r²SCAN + SOC run on sulvanite-type Cu3VSe4 (remark: The undoped crystal's own electrons and holes change the coefficient by 10 μV/K or more up to 10¹⁸ per cm³ at 900 K, and the second set's often at heavier doping and lower temperature too. Those values hang on the gap, and on giving electrons and holes the same relaxation time. r2SCAN usually makes a gap too narrow. HSE06 gives these bands a gap of 1.69 eV) finished: σ/τ at zero doping and T = 600 K = 0.0012 ×10¹⁸ per Ω m s, σ/τ at zero doping and T = 900 K = 0.051 ×10¹⁸ per Ω m s